Calculated properties

According to LAK on r2SCAN geometries, an In atom (with a share of the trapped electrons; neighbours O at 2.12, 2.18, 2.25 and 2.54 Å; nearest metal Zn at 3.33 Å; 2.82 Å from the defect) at interstitial H (charge -1; as a hydroxyl; nearest metals Ga at 2.3 Å, In at 2.7 Å, In at 2.8 Å, In at 3.1 Å and Ga at 3.2 Å) in amorphous In-Ga-Zn oxide (In:Ga:Zn = 2:3:1) (remark: such values missed their lab check, which had only other elements; a learned potential made the glass; it may ionize in a larger cell; metals trap two of the electrons, and in HSE06 such forms are almost never as stable as charge +1; the sign means little, as η is near 1) has a nuclear quadrupole interaction constant C_Q(¹¹⁵In) of 210 MHz and an electric field gradient asymmetry parameter of 0.89. At the r²SCAN level, Ir on C's site in Ti2AlC (space group P63/mmc) shows a q$_{Bader}$(Ir) of -2.82 e, an Ir site moment, m(Ir) of 0 Bohr magnetons, a trace of the relaxation volume tensor of 20.5 Å³, a minimum Ir-Ti distance of 2.26 angstrom and a minimum Ir-Al distance of 2.74 angstrom. At the r2SCAN ΔSCF on HSE06 geometries level, a Si atom (bonded to 1 H at 1.49 Å and 3 O at 1.62 to 1.64 Å; bonded to the added H; 1.5 Å into the amorphous HfO2 from the SiO2/HfO2 interface nearest the channel's upper face) at an O vacancy with added H (charge +1; at the SiO2/HfO2 interface nearest the channel's upper face) in a stack of lanthanum-doped HfO$_2$/SiO$_2$ on (001) silicon (remark: atoms' shifts narrowly missed their lab check; one small model of the interface; includes a wider rearrangement of the stack; atoms move off their sites; a final state kept from drawing electrons into an empty level; the frozen core made Si's shifts 12% too large in test molecules) shows a defect-induced shift in the Si 2p binding energy of the same atom of -0.10 eV. According to HSE06 on r2SCAN geometries, an O atom (bonded to 2 In and 1 Ga; 3.43 Å from the defect) at interstitial H (charge -1; as H on metal; nearest metals In at 1.8 Å, In at 2.0 Å, Ga at 3.2 Å, Zn at 3.3 Å and Ga at 3.5 Å) in amorphous InGaZnO_x (In/Ga/Zn molar ratio 3/1/1) (remark: such values missed their lab check; a learned potential made the glass; usually not the lowest form at this charge) has an electric quadrupole coupling constant C_Q of the O-17 nucleus of 3.97 MHz. According to HSE06 on r2SCAN geometries, AlSb (F-43m) with Ge on 3.12% of the Al sites (5.4×10²⁰ cm⁻³) (periodic array of neutral dopants, at the undoped r2SCAN+rVV10 lattice, no spin-orbit coupling) (remark: not checked against measurements) has a percentage contribution of germanium to the conduction band minimum (CBM) of 3.4 % and a conduction band edge spin splitting (minority minus majority) of 0.033 eV. According to optB86b-vdW on r2SCAN geometries, titanium hopping between interstitial positions in MoP (space group P$\bar{6}$m2, No. 187) (remark: not checked against measurements) has an in-plane migration barrier, (001) plane of 0.70 eV, a migration barrier in all three dimensions of 0.70 eV and a dissolution energy of Ti at the rate-limiting saddle point (reference: bulk titanium) of 6.21 eV. At the DD-r2SCAN level, a K$_{Al}$ center in wurtzite AlN (space group P6$_3$mc, No. 186) (total magnetization (μB): 0 for q = 0, 1 for q = -1) (remark: the spin is unsure; may be a broken-symmetry spin state) shows a mass-weighted atomic displacement between the relaxed 0 and -1 charge states of 1.88 amu^½ Å and a largest single-atom relaxation between charge states 0 and -1 of 0.20 angstrom. At the r2SCAN ΔSCF on r2SCAN+rVV10 geometries level, an F atom (in a molecule with no bond to the surface; bonded to Cl) of intact adsorbed ClF3 on silicon (100) surface (2×1) whose dimers each carry one hydrogen atom and one OH group, with all the groups on the same side of the row (adsorbed at a surface density of 0.85 × 10¹⁴ per cm²) (remark: not checked against measurements; the surface is metastable, as it has a lower form; at best metastable, as a reacted form is lower; less sure, as electrons probably drifted into a level that the hole pulls down; a charge-transfer final state, so the main line may lie higher) shows a shift in fluorine 1s binding energy from that of fluorine bonded to chlorine at a distance of 1.61 Å in ClF$_3$ vapour of -5.69 eV and a final-state (screening) part of the F 1s shift (relative to F bonded to Cl in gaseous ClF3, 1.61 Å from its heavy neighbour) of -4.11 eV. At the harmonic transition-state theory on RPBE//rev-vdW-DF2 level, the reaction AlBrI* → AlI* + Br* on Al-terminated D023-ZrAl3(110) shows a 200 °C forward rate constant, log10(k/s⁻¹) of 9.9, a 300 °C forward rate constant, log10(k/s⁻¹) of 10.3, a 400 °C forward rate constant, log10(k/s⁻¹) of 10.7 and a log10 k$_b$ (s⁻¹ per site, unit coverages) at 300 °C of 10.6. At the DD-r2SCAN + one-dimensional multiphonon theory with HSE06 coupling level, a nearest-neighbor C$_{Si}$–V$_{Si}$ pair in 4H-SiC (space group P6$_3$mc, No. 186) (h and k Si sites, moment 2 μB for q = 0 and 3 μB for q = -1, metastable structure for q = 0) (remark: may be a broken-symmetry spin state; the spin is unsure; other routes probably dominate; such values missed their lab check badly, and real capture can be far faster) shows a direct multiphonon hole capture cross-section at room temperature, charge state -1 of 4.6e-21 cm². According to G0W0@ωB97X-D3(BJ)//ωB97X-D3(BJ), gaseous Ni(CO)2(CNMe) (name: dicarbonyl(methyl isocyanide)nickel) (remark: not checked against measurements) has a vertical ionization energy from occupied level 1 (counted from the HOMO, degenerate levels as one) of 7.3 eV, a vertical ionization energy from occupied level 2 (counted from the HOMO, degenerate levels as one) of 7.3 eV, a vertical ionization energy from occupied level 3 (counted from the HOMO, degenerate levels as one) of 7.5 eV, a vertical ionization energy from occupied level 4 (counted from the HOMO, degenerate levels as one) of 7.6 eV, a vertical ionization energy from occupied level 5 (counted from the HOMO, degenerate levels as one) of 7.8 eV and a vertical ionization energy from occupied level 6 (counted from the HOMO, degenerate levels as one) of 13.0 eV. At the transition-state theory on r2SCAN+rVV10 level, the reaction Ge-Se + HCl → Ge-Cl + H-Se of one molecule with one Ge-Se bond in glassy GeSe$_2$ (attack on the Ge of an GeSe2 unit at one 2.44 Å bond chosen for a low saddle point, leaving Se shared by 2 Ge with a bridging angle of 94°) (remark: not checked against measurements; a learned potential made the glass; the attacked bond doesn't fully break; no tunnelling or back reaction) shows a lg A at 900 °C (prefactor A in s⁻¹, incl. ZPVE contribution) of 12.9. According to r2SCAN on a learned potential's geometries, an excess oxygen atom in a-TaB$_2$ (mean of the model structures) (remark: one hop may have a higher saddle; an unconverged hop may be higher; a learned potential made the glass) has an average hop distance along the lowest-barrier percolating path of 0.90 angstrom. At the PBEsol level, the band of the antisymmetric C-H stretch of CH3 bonded to Si (6 modes per cell) at the reacting site after the step Hf-O-H* + SiMe3(NMe2) → Hf-O-SiMe3* + HNMe2 (earlier: HfCl4 binds at O-H and loses Cl as HCl, then H2O replaces the grafted group's Cl with OH, releasing HCl (three times)) on Q³ α-cristobalite SiO$_2$(101) surface (4.9 SiOH nm⁻²) (computational cell 1.6 nm² in area) (remark: another conformer than in r2SCAN+rVV10; the product may have lower forms) shows an average length of the bonds undergoing the stretching vibration of 1.104 angstrom. At the rev-vdW-DF2//r2SCAN+rVV10 level, the etch step (*Ge)GeF3 + Br(g) → *Ge• + GeBrF3(g) (Br• breaking the last Ge-Ge back bond; once the site has reacted with 2 F2) on Ge(110) with one F on each top Ge atom (periodic surface cell, 1.36 nm² in area) (remark: r2SCAN+rVV10 missed its lab check on barriers; semilocal DFT tends to lower or remove radicals' barriers; without the halogen atom's spin-orbit coupling) shows a saddle-point energy relative to the separated reactants of -0.02 eV. According to r²SCAN, an O atom (bonded to 3 In at 2.11 to 2.19 Å) (the higher in coupling of 2 such) in non-crystalline In$_2$O$_3$ (defect-free quenched configuration #7) (remark: such values missed their lab check; a learned potential made the glass) has an electric quadrupole coupling constant C_Q of the O-17 nucleus of 4.69 MHz and an electric field gradient asymmetry parameter of 0.25. According to HSE06, O vacancy with added S near the amorphous HfO$_2$/amorphous Al$_2$O$_3$ interface (at a depth of 0.1 Å in amorphous Al$_2$O$_3$ from interface 1) (remark: one site in one model; its depth differs with its charge; this method missed its lab check) has an isotropic S-33 hyperfine coupling constant of the atom with the largest spin density, charge state +3 of 19.2 MHz. According to PBEsol ΔSCF on r2SCAN+rVV10 geometries, a Zn atom (in C2H5Zn; bonded to C, and to 2 O of the surface) of reacted ZnEt2 (split into C2H5Zn (on O) and C2H5 (on Zn)) on hydroxylated (0001) slab of wurtzite ZnO (bridging OH: 5.6 nm⁻²) (adsorbed at a surface density of 0.92 × 10¹⁴ per cm²) (remark: not checked against measurements; the slab has an unscreened polarization field; other products may be lower) has a Zn 2p3/2 core-level shift vs. Zn bonded to 2 C in gas-phase diethylzinc of -3.56 eV. At the r²SCAN level, Os migration by the vacancy mechanism in TiN (space group Fm-3m) (on N's site, paired with a vacancy of N) (remark: not checked against measurements; activation energies built on it missed their lab check) shows a migration barrier in all three dimensions of 2.62 eV and an energy of the highest solute–vacancy exchange transition state above the lowest-energy solute–vacancy pair of 0.55 eV. According to HSE06, a nearest-neighbor Ca$_{Ga}$–Cl$_{O}$ pair in beta-Ga$_2$O$_3$ (space group C2/m, No. 12) (charge +2, spin 1, on the Ga site with 4 O at a mean 1.84 Å and the O site with 3 Ga at a mean 1.91 Å, about C1 symmetry, nucleus: Ga with 6 O at 1.90 to 2.20 Å, 2.0 Å from the atom with the most spin) has a ⁶⁹Ga quadrupole coupling constant of 18.6 MHz, an asymmetry parameter η of 0.22, a net unpaired spin inside the atomic Voronoi polyhedron of -0.007 electrons, an integrated s spin density inside the atomic PAW sphere of -0.003 electrons, a PAW-sphere p spin population of the atom of -0.007 electrons and a d-projected spin magnetization within the atom's PAW sphere of -0.001 electrons. At the r²SCAN level, an O atom (bonded to 3 In; 3.33 Å from the defect) at interstitial H (charge -1; as H on metal; nearest metals In at 1.8 Å, In at 2.1 Å, In at 2.8 Å, In at 2.9 Å and In at 3.5 Å) in amorphous In-Ga oxide (In:Ga = 3:1) (remark: not checked against measurements; a learned potential made the glass; usually not the lowest form at this charge; without the cell's charged background, about 0.2 eV higher per unit of positive charge; with the core hole its sign may differ) shows an O 1s binding energy shift without final-state effects, relative to the O average in the defect-free film of -0.09 eV and an initial-state O 1s core-level binding energy shift relative to the same atom in the defect-free structure of 0.09 eV. At the TASK level, hydrogen interstitial near the interface between orthorhombic Hf$_{0.5}$Zr$_{0.5}$O$_2$(100) and amorphous Al$_2$O$_3$ (o-Hf$_{0.5}$Zr$_{0.5}$O$_2$, d = 6.5 Å from interface 1, coordinated by 1 O for q = +1 and by 1 Hf + 1 Zr for q = -1) (remark: one site in one model; its depth differs with its charge; the same calculation in HSE06 missed its lab check) shows a CTL (+1/-1) relative to the o-Hf$_{0.5}$Zr$_{0.5}$O$_2$ VBM of 3.53 eV. At the HSE06 level, Y on Zr's site in HfZrO4 (space group Pc) (polar orthorhombic phase, Hf and Zr in alternate (001) planes, charge 0, spin 1/2, about C1 symmetry, nucleus: O with 2 Hf at 2.05 to 2.28 Å and 1 Zr at 2.18 Å, 2.39 Å from the atom with the most spin) (remark: a lower, rearranged state exists) shows a smallest-magnitude principal value of the ¹⁷O hyperfine tensor of 7.08 MHz, a ¹⁷O A-tensor eigenvalue of intermediate magnitude of 7.88 MHz, a ¹⁷O principal hyperfine coupling constant (largest in magnitude) of -123 MHz and a core correction A$_{1c}$ to the ¹⁷O Fermi-contact hyperfine coupling of 37.5 MHz. According to G0W0@ωB97X-D3(BJ)//ωB97X-D3(BJ), gaseous SnCl3(NEtMe) (name: trichloro(ethylmethylamido)tin) has a vertical ionization energy from occupied level 1 (counted from the HOMO, degenerate levels as one) of 9.3 eV. According to r2SCAN + harmonic transition-state theory, chlorine hopping between interstitial positions in TaB$_2$ (space group P6/mmm, No. 191) (along the axis of easiest diffusion, little anisotropy) (remark: not checked against measurements; the real crystal is probably full of vacancies, unlike this ideal one; the small cell strains the interstitial, raising its energy; the small cell strains the saddle, raising its energy; most of the impurity would be trapped at vacancies, so a measured diffusivity would be lower) has a log10 of the diffusion coefficient in m²/s at 100 °C of -19.1, a log10 of the diffusion coefficient in m²/s at 400 °C of -13.7, a log10 of the diffusion coefficient in m²/s at 800 °C of -11.0, an apparent activation energy of the diffusion coefficient at 400 °C of 0.91 eV and a log₁₀ of the diffusivity prefactor in m²/s at 400 °C of -6.9. According to r²SCAN, an H atom (neighbours Zn at 1.57 Å (which has 3 O), In at 2.16 Å (5 O); nearest O at 2.81 and 2.98 Å) at an O vacancy holding one H (charge 0; as H on metal; the missing O was bonded to 3 In and 1 Zn; nearest metals In at 1.9 Å, In at 2.4 Å, Zn at 2.5 Å, In at 2.6 Å and Zn at 3.6 Å) in amorphous InGaZnO_x (In/Ga/Zn molar ratio 4/2/3) (remark: not checked against measurements; a learned potential made the glass; it may ionize in a larger cell; this form is never the stable one in HSE06) has an A$_{iso}$(¹H) of 94 MHz, a principal ¹H hyperfine coupling constant of least magnitude of 89.0 MHz, an A$_{mid}$(¹H) (hyperfine principal value of intermediate magnitude) of 90.0 MHz and a largest-magnitude principal value of the ¹H hyperfine tensor of 101 MHz. According to RPBE, diffusion of the pair of substitutional P and a vacancy on Ni sites along the Σ9 (221)[1-10] symmetric tilt grain boundary in CsCl-type NiAl (remark: not checked against measurements; a lower path may exist) has a migration barrier along [1$\bar{1}$0] of 1.82 eV. At the optB88-vdW//rev-vdW-DF2 level, Si$_2$Cl$_6$* → 2 SiCl$_3$* on Si-terminated NiSi$_2$(111) with 15.6 nm⁻² of preadsorbed Ni (slab area 1.15 × 10⁻¹⁴ cm² per cell) (remark: the same calculation in rev-vdW-DF2 missed its lab check on clean surfaces' barriers; only an estimate, as no saddle converged; it binds differently on the clean surface; the clean surface's value is doubtful; further bonds break past the saddle) shows a transition-state energy relative to that on the clean surface, both referenced to the gas phase of -1.22 eV. According to optB88-vdW//rev-vdW-DF2, AlCl2I* → AlCl2* + I* on η2-CuAl(001) (Al/Cu-terminated, axis convention b < c < a) (remark: the same calculation in rev-vdW-DF2 missed its lab check) has an activation energy from the adsorbed reactant of 0.36 eV and an apparent activation barrier, referenced to the gas-phase reactant of -2.03 eV. At the r2SCAN+rVV10 level, a substrate-free ZrO$_2$ film 6 cation layers thick, cut parallel to the (010) plane of the monoclinic P21/c crystal (1 × 3 O removed and 1 × 2 N added per 27 Å² of each surface) (remark: the same calculation in HSE06 missed its lab check; the k-mesh can miss a band edge) shows a depth of the bulk valence band maximum below the average of the two surface vacuum levels of 6.13 eV. At the r2SCAN on HSE06 geometries level, Ti on Hf's site in HfSiO4 (space group I41/amd) (charge -2, spin 1, about Cs symmetry, nucleus: O with 1 Si at 1.60 Å, 1 Hf at 2.12 Å and 1 Ti at 2.12 Å, 2.12 Å from the atom with the most spin) shows an eQV_zz/h at the ¹⁷O nucleus of -2.52 MHz and a net unpaired spin inside the atomic Voronoi polyhedron of 0.041 electrons. At the LAK on r2SCAN geometries level, a Ga atom (bonded to 4 O; 3.95 Å from the defect) at interstitial H (charge -1; as a hydroxyl; nearest metals Zn at 2.6 Å, Zn at 2.7 Å, Ga at 2.7 Å, In at 2.8 Å and Ga at 2.9 Å) in amorphous InGaZnO_x (In/Ga/Zn molar ratio 1/3/2) (remark: such values missed their lab check; a learned potential made the glass; metals trap two of the electrons, and in HSE06 such forms are almost never as stable as charge +1) shows a ⁷¹Ga C_Q of 17.5 MHz.